DFT results

CuGeAsS [R3m, no. 160] by HSE06 hybrid DFT (remark: without LO-TO splitting) -> ω_max(Γ) 406 cm⁻¹
NiWB2O7 [P1] by r2SCAN+U -> E_form -2.18 eV atom⁻¹
Ti2TaN3 [P63/mmc] by r2SCAN meta-GGA -> net magnetization 0.00 μB per atom
Al6Yb2SrBa6O18 [Pnnm, no. 58] by r2SCAN meta-GGA -> modulus of rigidity 53 GPa, tensile modulus 135 GPa